At the PBE level, ScSi2VO8 (I-4m2) shows an enthalpy of formation of -2.56 eV/atom.

According to r²SCAN+rVV10, Bi2 Cl1 Sb1 Y2 (No. 156) has an enthalpy of formation of -0.70 eV/atom.

At the PET-OMat-S (machine-learned potential) level, IrCoNiPdSi8 (R3m) shows an enthalpy of formation of -0.38 eV/atom.

At the LAK level, GeSi4C5 (R3m) (remark: doubtful: it includes the strain energy of another functional's geometry) shows an enthalpy of formation of -0.16 eV/atom.